First-principles data

According to DD-PBE0 on r2SCAN+rVV10 geometries, rutile TiO2 with 1 Pb_Ti and 1 V_O per 8-f.u. cell (lowest-energy configuration in the search, zero-stress geometry, symmetry Cm) (remark: not checked against measurements; the rutile cell is partly reconstructed) has a calculated VBM–CBM gap of 3.4 eV.

According to LDA, the P21/c phase of Hf0.5Zr0.5O2 (on a (001) polar-phase template at +2% epitaxial strain, in its own energetically favored orientation, one Hf16Zr16O64 quasirandom configuration) (remark: not checked against measurements) has a calculated VBM–CBM gap of 3.7 eV.

At the HSE06 on r2SCAN+rVV10 geometries level, wz-GaN with a cation-site Gd concentration of 8.33% ((0001) layer under equibiaxial strain of -1%, one Ga44Gd4N48 special quasi-random cell, domain-wall-free polarity inversion through the h-BN-like layered structure) (remark: 4f levels left out) shows a calculated VBM–CBM gap (at the transition state) of 3.1 eV.

According to HSE06 on r2SCAN+rVV10 geometries, Pca2₁ Hf0.5Zr0.5O2 with 6.25% Ge on the cation sites (film orientation (001), biaxial strain -2%, one Hf15Zr15Ge2O64 SQS, switching path: uniform, polar ↔ spacer layer swap) has a calculated VBM–CBM gap (at the transition state) of 5.7 eV.